According to DFT-r2SCAN, SrTi2O5 (Pbam) has a formation energy per atom of -3.40 eV atom⁻¹.
At the r2SCAN+rVV10 level, MgWMoN4H2 (P3m1) shows a formation energy per atom of -0.82 eV atom⁻¹.
According to r2SCAN+rVV10, RbNaIn2Te4 (P4/mcc) has a formation energy per atom of -0.81 eV atom⁻¹.
At the DFT-r2SCAN level, MgNi8Pt19Ag6Au2 (P-3m1) shows a formation energy per atom of -0.14 eV atom⁻¹.
According to r2SCAN+U, Na15W4O20 (P-1) has a formation energy per atom of -2.11 eV atom⁻¹.
At the r2SCANh level, NaBiTiO4 (P21/c) shows a formation energy per atom of -2.32 eV atom⁻¹.
At the DFT-r2SCAN level, WFeSi (Ama2) shows a formation energy per atom of -0.27 eV atom⁻¹.
At the r2SCAN+rVV10 level, Na2(NH3)H2 (Cm) shows a formation energy per atom of -0.27 eV atom⁻¹.
At the DFT-r2SCAN level, FeRhPt4 (P2/m) shows a formation energy per atom of -0.16 eV atom⁻¹.
At the r2SCAN+rVV10 level, Cs4Bi2O5 (P-1) shows a formation energy per atom of -1.50 eV atom⁻¹.
At the DFT-r2SCAN level, Nb15Mn16Be (Fm-3m) shows a formation energy per atom of 0.06 eV atom⁻¹.
At the r2SCANh level, Y7As3Se6 (P-31m) shows a formation energy per atom of -2.10 eV atom⁻¹.
At the DFT-r2SCAN level, CeAg2O3 (C2/m) shows a formation energy per atom of -1.82 eV atom⁻¹.
At the DFT-r2SCAN level, Tb2ScNi2 (R-3) shows a formation energy per atom of -0.34 eV atom⁻¹.
At the r2SCAN+rVV10 level, CuZn2InTe2Se2 (C2) shows a formation energy per atom of -0.54 eV atom⁻¹.
According to DFT-r2SCAN, YCuMgS3 (Pnma) has a formation energy per atom of -1.57 eV atom⁻¹.
In the lab, Na2TeO3 (P21/c) shows a formation enthalpy of -1003 kJ/mol. At the r2SCAN+rVV10 level, Na2TeO3 (P21/c) shows a formation energy per atom of -1.69 eV atom⁻¹.
At the DFT-r2SCAN level, LaCu11Ga (C2/m) shows a formation energy per atom of -0.10 eV atom⁻¹.
According to DFT-r2SCAN, Li3GaGeSe5 (Pna21) has a formation energy per atom of -0.96 eV atom⁻¹.
Measurements on SrO2 (I4/mmm) find a formation enthalpy of -640 kJ/mol (298 K). According to r2SCAN0, SrO2 (I4/mmm) has a formation energy per atom of -2.06 eV atom⁻¹.
At the DFT-r2SCAN level, Zr3NbMoMnGe3 (Immm) shows a formation energy per atom of -0.68 eV atom⁻¹.
At the DFT-r2SCAN level, MnFeOs3 (Cmcm) shows a formation energy per atom of 0.02 eV atom⁻¹.
At the DFT-HSE06 level, Ba3Hf2O7 (I4/mmm) shows a formation energy per atom of -3.33 eV atom⁻¹.
According to DFT-r2SCAN, Ti3Fe9Al4 (P4/mmm) has a formation energy per atom of -0.22 eV atom⁻¹.